We ran PBEsol on HSE06 geometries on an Al(B) center in h-boron nitride (P63/mmc, hexagonal) (at the measured lattice, charge -1, spin 1/2, about Cs symmetry, nucleus: N with 2 B at 1.41 Å and 1 Al at 1.78 Å, 3.63 Å from the atom with the most spin, mean of 2 alike) (remark: this charge is never the stable one) and found that its a_iso(¹⁴N) is 3.41 MHz, its dipolar hyperfine coupling T of ¹⁴N (A∥ = A_iso + 2T) is 0.50 MHz, its ¹⁴N quadrupole coupling constant e²qQ/h is -1.93 MHz and its local spin population from Voronoi analysis is 0.009 electrons. When a nearest-neighbor Ti(Al)–Li(Al) pair in wurtzite aluminum nitride (charge 0, spin 1/2, about Cs symmetry, nucleus: N with 3 Al at 1.82 to 1.84 Å and 1 Li at 1.94 Å, 3.33 Å from the atom with the most spin, mean of 2 alike) is calculated with HSE06, the a_iso(¹⁴N) is 3.17 MHz, the dipolar hyperfine coupling T of ¹⁴N (A∥ = A_iso + 2T) is 1.95 MHz, the local spin population from Voronoi analysis is 0.036 electrons, the PAW-sphere s spin population of the atom is 0.002 electrons and the l = 1 component of the spin population in the atom's PAW sphere is 0.026 electrons.